## H-covered AlN(000-1), neutral Sc atom on Al's site, θ(H) = 3/4 of atop sites, 1.00 nm² surface cell
rev-vdW-DF2//r2SCAN+rVV10 results
remark: r2SCAN+rVV10 missed its lab check
segregation energy from the sixth atomic layer to the second atomic layer (negative if favourable): 0.03 eV
segregation energy from the sixth atomic layer to the fourth atomic layer (negative if favourable): -0.19 eV